First-principles data

interstitial H near SiO2 on the (0001)/(000-1) faces of 4H-SiC, model 3, 4.7 Å into the 4H-SiC from interface 2, the C face, (000-1), of 4H-SiC against SiO2, bonded to 1 C at charge +1, bonded to 3 Si at charge -1
functional: HSE06
remark: one site in one model; this method missed its lab check
A_iso(1H) of the atom with the highest spin population, q = 0: 1059.0 MHz